DFT results

* isolated system of one neutral cesium atom and one neutral lutetium atom, lowest-energy electronic solution found, head-on encounter, energy as E_CM: scalar-relativistic ωB97M-V (remark: not checked against measurements) r_min(E = 1000 eV) 0.745 Å, r_min(E = 3000 eV) 0.550 Å